Cd4Mg2SeTe5 [Cm] / r2SCAN meta-GGA / mean electron effective mass: 0.13 electron masses